Computed values

Task: estimate the r²SCAN on HSE06 geometries result for the Si(Hf)-Mg(Hf) complex in polar orthorhombic HfO2 [Pca2_1] (charge -3, spin 1/2, about C1 symmetry, nucleus: Hf with 7 O at 2.08 to 2.21 Å, 3.3 Å from the atom with the most spin) (remark: the electron may be partly the host's own).
Answer: ∫(ρ↑ − ρ↓) dV over the atom's Voronoi cell 0.005 electrons

Task: estimate the r²SCAN on HSE06 geometries result for the Ge(Si)-Be(Si) complex in 4H-SiC (4H polytype, charge -1, spin 1/2, on the hexagonal site of Si and the hexagonal site of Si, about C1 symmetry, nucleus: C with 3 Si at 1.85 to 1.86 Å, with the most spin).
Answer: ∫(ρ↑ − ρ↓) dV over the atom's Voronoi cell 0.521 electrons